## amorphous InGaZnO_x (In/Ga/Zn molar ratio 2/3/1), Ga atom (neighbours O at 1.93, 2.01, 2.05, 2.09 and 2.28 Å; H at 1.54 Å; nearest metal Ga at 3.02 Å; 1.54 Å from the defect) at interstitial H (charge -1; as H on metal; nearest metals Ga at 1.5 Å, Ga at 2.5 Å, Ga at 2.7 Å, In at 2.9 Å and In at 3.2 Å)
HSE06 on r2SCAN geometries results
remark: such values missed their lab check; a learned potential made the glass; usually not the lowest form at this charge
gallium-71 quadrupolar coupling C_Q: -35.2 MHz
quadrupolar asymmetry parameter η_Q: 0.72

## reaction Ir(EtCp)(cod)* → Ir(cyclo[CCH2CH2CHCHCH2CH2CH])(EtCp)* + H* on Ir(111) precovered with 5.6 CO per nm², 1.61 nm² cell, cod: 1,5-cyclooctadiene
rev-vdW-DF2 results
remark: the barrier may be too high, as the path starts above the reactants' lowest state
C-H bond length in the transition state (breaking bond): 1.72 angstrom
magnitude of the TS imaginary frequency with the slab atoms held fixed: 825 cm⁻¹
Q_ads^TS (Bader, net): 0.35 e
ZPE(TS) − ZPE(reactant state): -0.23 eV

## ligand-transfer intermediate in the gas-phase reaction TaBr5 + BCl3 → TaBr4Cl + BBrCl2, 2S+1 = 1, both reactant-side and product-side bonds present
PBE0-D3(BJ)//ωB97X-D3(BJ) results
remark: not checked against measurements
H_rel (298 K, separated reactants as zero): -2.6 kJ/mol

## HfO2 in the tetragonal P42/nmc phase with 6.25% yttrium and 6.25% phosphorus substitution on the cation sublattice, 0 GPa, Hf28Y2P2O64 quasirandom supercell, single configuration
DFT (PBEsol) results
remark: not checked against measurements; the tetragonal cell is distorted, and is tetragonal only on average
min(a_pc, b_pc, c_pc): 5.060 angstrom
intermediate pseudocubic lattice constant: 5.093 angstrom
longest edge of the pseudocubic cell: 5.168 angstrom